Computed values

crystal; system; theory; remark; removal energy (at the easiest site found, with any ligands taken from the surface) [eV]
rearranged form of fluorinated α-Al2O3(1-102), with terminal F and bridging F, after adsorbing 1.6 HF per nm²; removal of one surface atom as H2O(g), 1.22 nm² cell; RPBE//r2SCAN+rVV10; "not checked against measurements; a rebuilt layer, which a real surface needn't reach; an upper bound"; 2.42